{"formula": "hydroxylated monoclinic HfO2(-111), with 2.3 terminal OH, 2.3 bridging OH and 2.3 H2O per nm²", "case": "one impact of a neutral 25 eV Ar atom, θ = 0° from the surface normal, impact parameter b = 1.16 Å (H, height 0.2 Å) and 1.18 Å (O, depth 0.3 Å), T_slab = 0 K, depth = 0 at the topmost host atom, negative above", "xc": "r²SCAN molecular dynamics", "remark": "the total energy wasn't well conserved; one trajectory, not a mean", "kinetic energy of the slab (at 1.2 fs) [eV]": 0.00, "kinetic energy of the slab (at 7.1 fs) [eV]": 0.00, "kinetic energy of the slab (at 13 fs) [eV]": 0.05, "kinetic energy of the slab (at 19 fs) [eV]": 1.04, "kinetic energy of the slab (at 26.1 fs) [eV]": 4.64, "kinetic energy of the slab (at 33.9 fs) [eV]": 6.84}
{"formula": "Si(100)-(2×1) surface with all dimers doubly occupied by Br (one per dimer atom)", "case": "one impact of a neutral 50 eV Ar atom, normal incidence, aimed 0.1 Å from the highest Si atom, on a line passing 0.77 Å from an Br 2.1 Å above the top and 0.10 Å from an Si at the top, slab at 0 K, depths below the host's highest atom, negative above it", "xc": "r²SCAN molecular dynamics", "remark": "one trajectory, not a mean", "kinetic energy of the slab (at 0.8 fs) [eV]": 0.00, "kinetic energy of the slab (at 5 fs) [eV]": 0.00, "kinetic energy of the slab (at 9.2 fs) [eV]": 0.00, "kinetic energy of the slab (at 13.5 fs) [eV]": 0.07, "kinetic energy of the slab (at 18.2 fs) [eV]": 2.14, "kinetic energy of the slab (at 20.7 fs) [eV]": 7.44}
{"formula": "(2×1)-reconstructed Si₀.₅Ge₀.₅(100) surface with every dimer atom capped by a single Cl", "case": "one impact of a neutral 50 eV Kr atom, straight down the normal, aimed 0.53 Å off the Cl atom sitting 2.0 Å above the top and 1.22 Å off the Ge atom at the top, slab at 0 K, depth measured downward from the host's highest atom, negative above", "xc": "r²SCAN molecular dynamics", "remark": "one trajectory, not a mean", "kinetic energy of the slab (at 0.8 fs) [eV]": 0.00, "kinetic energy of the slab (at 6.7 fs) [eV]": 0.00, "kinetic energy of the slab (at 12.6 fs) [eV]": 0.01, "kinetic energy of the slab (at 18.6 fs) [eV]": 0.29, "kinetic energy of the slab (at 25.3 fs) [eV]": 5.87, "kinetic energy of the slab (at 26.4 fs) [eV]": 8.25}
{"formula": "single-layer WSe₂ nanosheet", "case": "one impact of a neutral 25 eV Xe atom, incident normally, aimed 0.1 Å from the top W atom, path 1.84 Å from an outermost Se and 1.87 Å from another outermost Se, slab at 0 K, depth is distance below the host's highest atom, negative above it", "xc": "r²SCAN molecular dynamics", "remark": "one trajectory, not a mean", "kinetic energy of the slab (at 77.9 fs) [eV]": 7.34, "kinetic energy of the slab (at 119.1 fs) [eV]": 6.57, "kinetic energy of the slab (at 161.1 fs) [eV]": 4.48, "kinetic energy of the slab (at 196.7 fs) [eV]": 10.74, "kinetic energy of the slab (at 250.8 fs) [eV]": 11.09, "kinetic energy of the slab (at 276.9 fs) [eV]": 11.12}
{"formula": "reconstructed β-Si₃N₄(0001) surface, free of adsorbates", "case": "one impact of a neutral 5 eV H atom, normal incidence, aim offset 0.1 Å from the highest Si atom, miss distances 0.10 Å from Si 0.6 Å under the top and 1.66 Å from N at the top, slab 0 K, depth below the host's highest atom, negative above", "xc": "r²SCAN molecular dynamics", "remark": "one trajectory, not a mean", "kinetic energy of the slab (at 12.2 fs) [eV]": 0.41, "kinetic energy of the slab (at 14.3 fs) [eV]": 0.31, "kinetic energy of the slab (at 56.2 fs) [eV]": 0.18}
{"formula": "bare Mo(110)", "case": "one impact of a neutral 25 eV Cl atom, incident along the normal, aimed at a point 0.1 Å from the highest Mo atom, on a line that passes 0.10 Å from Mo at the top and 1.47 Å from Mo 2.1 Å below the top, slab at 0 K, depths below the host's highest atom, negative above it", "xc": "r²SCAN molecular dynamics", "remark": "one trajectory, not a mean", "kinetic energy of the slab (at 38.1 fs) [eV]": 13.12, "kinetic energy of the slab (at 79.6 fs) [eV]": 7.18, "kinetic energy of the slab (at 376.3 fs) [eV]": 5.15}
{"formula": "single-silanol α-cristobalite SiO₂(101) (4.9 nm⁻²) dosed with 2.5 nm⁻² HF", "case": "one impact of a neutral 50 eV Ar atom, normally incident, aimed 1.30 Å from O at depth 1.1 Å and 0.26 Å from Si at depth 2.1 Å, substrate temperature 0 K, depths relative to the highest substrate atom, negative above it", "xc": "r²SCAN molecular dynamics", "remark": "one trajectory, not a mean", "kinetic energy of the slab (at 302.3 fs) [eV]": 7.84, "kinetic energy of the slab (at 464.2 fs) [eV]": 5.20}
{"formula": "bare α-Al₂O₃(0001)", "case": "one impact of a neutral 50 eV Ar atom, incident along the normal, aimed at a point 0.1 Å from the highest Al atom, on a line that passes 0.10 Å from Al at the top and 1.61 Å from O 0.1 Å below the top, slab at 0 K, depths below the host's highest atom, negative above it", "xc": "r²SCAN molecular dynamics", "remark": "one trajectory, not a mean", "kinetic energy of the slab (at 0.8 fs) [eV]": 0.00, "kinetic energy of the slab (at 5 fs) [eV]": 0.00, "kinetic energy of the slab (at 9.2 fs) [eV]": 0.00, "kinetic energy of the slab (at 13.4 fs) [eV]": 0.01, "kinetic energy of the slab (at 18.5 fs) [eV]": 6.28, "kinetic energy of the slab (at 19.4 fs) [eV]": 12.59}
{"formula": "clean TiN(100) surface", "case": "one impact of a neutral 5 eV O atom, normally incident, impact parameters 1.08 Å (N, at the top) and 1.12 Å (Ti, 0.2 Å below the top), 0 K, depth zero at the highest host atom, positive inward, negative outward", "xc": "r²SCAN molecular dynamics", "remark": "the total energy wasn't well conserved; one trajectory, not a mean", "kinetic energy of the slab (at 44.6 fs) [eV]": 2.56, "kinetic energy of the slab (at 54.7 fs) [eV]": 2.98, "kinetic energy of the slab (at 81 fs) [eV]": 4.86, "kinetic energy of the slab (at 175.3 fs) [eV]": 3.71, "kinetic energy of the slab (at 263.5 fs) [eV]": 4.38, "kinetic energy of the slab (at 306 fs) [eV]": 2.80}
{"formula": "free monolayer of h-BN", "case": "one impact of a neutral 15 eV Ar atom, incident along the normal, on a line that passes 0.71 Å from B at the top and 0.73 Å from N at the top, slab at 0 K, depths below the host's highest atom, negative above it", "xc": "r²SCAN molecular dynamics", "remark": "one trajectory, not a mean", "kinetic energy of the slab (at 1.3 fs) [eV]": 0.00, "kinetic energy of the slab (at 8.9 fs) [eV]": 0.00, "kinetic energy of the slab (at 16.6 fs) [eV]": 0.07, "kinetic energy of the slab (at 26.4 fs) [eV]": 2.37, "kinetic energy of the slab (at 28.2 fs) [eV]": 3.39, "kinetic energy of the slab (at 65.7 fs) [eV]": 8.23}
{"formula": "pristine Cu(111)", "case": "one impact of a neutral 25 eV Kr atom, incidence along the surface normal, impact parameters of 0.71 Å and 1.90 Å with respect to two first-layer Cu atoms, surface temperature 0 K, depth counted downward from the top host atom", "xc": "r²SCAN molecular dynamics", "remark": "one trajectory, not a mean", "kinetic energy of the slab (at 54.4 fs) [eV]": 12.40, "kinetic energy of the slab (at 95.3 fs) [eV]": 11.44, "kinetic energy of the slab (at 175.7 fs) [eV]": 6.02, "kinetic energy of the slab (at 247.4 fs) [eV]": 8.15, "kinetic energy of the slab (at 285.3 fs) [eV]": 7.57, "kinetic energy of the slab (at 355.7 fs) [eV]": 7.28}
{"formula": "single-layer WS₂ nanosheet", "case": "one impact of a neutral 25 eV H atom, normally incident, impact parameters 0.49 Å (S, at the top) and 1.42 Å (W, 1.6 Å below the top), 0 K, depth zero at the highest host atom, positive inward, negative outward", "xc": "r²SCAN molecular dynamics", "remark": "the pseudopotentials make the closest collision's repulsion too low; one trajectory, not a mean", "kinetic energy of the slab (at 72.7 fs) [eV]": 5.85, "kinetic energy of the slab (at 565.3 fs) [eV]": 4.76}